DFT results

Task: estimate the r2SCAN result for LaNi3PtAl6 [Amm2, No. 38] (cell parameters taken from LaNi3PtGa6).
Answer: DOS within ~0.4 eV of EF 0.408 states/eV per atom

Task: estimate the r²SCAN-L result for TaNb5Mo6 [Immm] (+3% biaxial strain in the (100) plane).
Answer: DOS within ~0.4 eV of EF 0.756 states/eV per atom

Task: estimate the mTASK result for TaNb10 [C2/m, No. 12] (at 5 gigapascals).
Answer: DOS within ~0.4 eV of EF 1.245 states/eV per atom

Q: What does PBEsol give for Mn2Co3Si [Cmmm, No. 65] ((001) in-plane biaxial strain of -1.5%)?
A: The DOS within ~0.4 eV of EF is 0.588 states/eV per atom, the near-EF spin polarization is 63.44 %, the maximum site-projected spin moment is 2.884 μB, the E_strained − E_unstrained is 5.028 meV atom⁻¹ and the average in-plane stress (σxx + σyy)/2 (tensile > 0) is -4.962 GPa.

Q: What does LDA give for ordered Ti0.25Zr0.75SSe [P3m1, No. 156] (at 1 gigapascals)?
A: The DOS within ~0.4 eV of EF is 0.276 states/eV per atom.

Q: What does r2SCAN give for Sc2Ti2Ni7Pd5 [I-42m, No. 121] ((001) in-plane biaxial strain of +1.5%)?
A: The DOS within ~0.4 eV of EF is 0.739 states/eV per atom, the E_strained − E_unstrained is 3.902 meV atom⁻¹ and the average in-plane stress (σxx + σyy)/2 (tensile > 0) is 3.236 GPa.

Task: estimate the SCAN result for RuIrO4 [Pmn21, No. 31] ((001) in-plane biaxial strain of -1.2%) (remark: doubtful: the average over energy may be far from the value at the Fermi level itself, and can even change the other way).
Answer: DOS within ~0.4 eV of EF 0.466 states/eV per atom

Q: What does AM05 give for Ta2Nb2MoP5 [P-6m2, No. 187] (P-6m2 ordered phase, 20% dissimilar pairs)?
A: The DOS within ~0.4 eV of EF is 0.306 states/eV per atom.

Q: What does r²SCAN+rVV10 give for CoZr4N5 [I4/m, No. 87] (AFM stacking of FM (101) layers)?
A: The DOS within ~0.4 eV of EF is 0.273 states/eV per atom and the maximum site-projected spin moment is 2.081 μB.

Q: What does HSE06 give for ReWCr10 [P-1, No. 2] ((001) in-plane biaxial strain of +2%)?
A: The DOS within ~0.4 eV of EF is 0.496 states/eV per atom, the E_strained − E_unstrained is 16.20 meV atom⁻¹ and the average in-plane stress (σxx + σyy)/2 (tensile > 0) is 10.65 GPa.

Task: estimate the vdW-DF-cx result for Sn3Zn4SeTe6 [C2/m, No. 12].
Answer: DOS within ~0.4 eV of EF 0.218 states/eV per atom

Q: What does optPBE-vdW give for Cu2PtNiAl4 [Imma]?
A: The DOS within ~0.4 eV of EF is 0.246 states/eV per atom.

Task: estimate the HSE06 result for Cu2ZnPbS4 [Ama2, No. 40].
Answer: DOS within ~0.4 eV of EF 0.283 states/eV per atom

Q: What does PBEsol give for LaY5As6 [C2/m, No. 12] (+2% (010) biaxial strain, out-of-plane dimension fixed)?
A: The DOS within ~0.4 eV of EF is 0.136 states/eV per atom, the E_strained − E_unstrained is 10.92 meV atom⁻¹ and the average in-plane stress (σxx + σyy)/2 (tensile > 0) is 3.478 GPa.

Task: estimate the PBEsol+SOC result for Pt2Ni3CuAl6 [Amm2].
Answer: DOS within ~0.4 eV of EF 0.339 states/eV per atom

Q: What does r2SCAN give for NiAg [Pmma, No. 51] (AFM stacking of FM (010) layers)?
A: The DOS within ~0.4 eV of EF is 1.274 states/eV per atom and the maximum site-projected spin moment is 0.434 μB.

Q: What does PBEsol give for YNbN2 [P63/mmc]?
A: The DOS within ~0.4 eV of EF is 0.036 states/eV per atom.

Q: What does LDA give for HfSnPt2S8 [P2/m, No. 10] ((001) in-plane biaxial strain of -1%)?
A: The DOS within ~0.4 eV of EF is 0.246 states/eV per atom.

Task: estimate the LDA result for TiNb3S8 [P-3m1, No. 164] ((0001) in-plane biaxial strain of -1%).
Answer: DOS within ~0.4 eV of EF 0.496 states/eV per atom

Task: estimate the HSEsol result for Nb5Ge3 [I4/mcm, No. 140] (at 5 gigapascals).
Answer: DOS within ~0.4 eV of EF 0.332 states/eV per atom

Task: estimate the r2SCAN result for CaOs4Sb12 skutterudite (remark: doubtful: the average over energy may be far from the value at the Fermi level itself, and can even change the other way).
Answer: DOS within ~0.4 eV of EF 0.675 states/eV per atom

Q: What does HSE06+D3(BJ) give for Ge4SSe6Te [P3m1] (on the lattice of Pt4SSe6Te) (remark: doubtful: it relaxed to a cell whose proportions differ from the given one's by over 8%)?
A: The DOS within ~0.4 eV of EF is 0.317 states/eV per atom.

Q: What does SOGGA give for Mn3Pt4Ni [Cmmm, No. 65] (uniaxial strain ∥ [100]: +3.6%)?
A: The DOS within ~0.4 eV of EF is 0.889 states/eV per atom and the maximum site-projected spin moment is 3.512 μB.

Task: estimate the HSE06 result for Hf2TiNi4Ge4 [Immm] (+0.8% uniaxial strain along [010]).
Answer: DOS within ~0.4 eV of EF 0.265 states/eV per atom, E_strained − E_unstrained 0.564 meV atom⁻¹ and uniaxial stress (tension positive) 1.631 GPa

Q: What does HSE06 give for TiCu3 [Pmmn, No. 59]?
A: The DOS within ~0.4 eV of EF is 0.441 states/eV per atom.

Q: What does r²SCAN+rVV10+SOC give for NbW3S4Se4 [Imm2, No. 44]?
A: The DOS within ~0.4 eV of EF is 0.290 states/eV per atom.

Task: estimate the vdW-DF-cx result for ordered Hf0.5Zr0.5SeTe [P-3m1, No. 164] ((0001) in-plane biaxial strain of -1%).
Answer: DOS within ~0.4 eV of EF 0.251 states/eV per atom

Q: What does optPBE-vdW give for Nb2SSeTe2 [P3m1] (P3m1 order with 10% unlike pairs)?
A: The DOS within ~0.4 eV of EF is 0.719 states/eV per atom.

Task: estimate the PBEsol+U result for EuIn2 [Imma, No. 74].
Answer: DOS within ~0.4 eV of EF 0.460 states/eV per atom, near-EF spin polarization 20.60 % and maximum site-projected spin moment 6.768 μB

Task: estimate the TM result for PtSiGe [P4/nmm, No. 129].
Answer: DOS within ~0.4 eV of EF 0.343 states/eV per atom

Q: What does HSE06 give for RhGe4 [P3121, No. 152] (remark: doubtful: the average over energy may be far from the value at the Fermi level itself, and can even change the other way)?
A: The DOS within ~0.4 eV of EF is 0.190 states/eV per atom.

Q: What does OFR2 give for La3Te4 [I-43d] (+2% uniaxial strain along [110]) (remark: doubtful: the result may owe much to the strain of another method's geometry)?
A: The DOS within ~0.4 eV of EF is 0.831 states/eV per atom.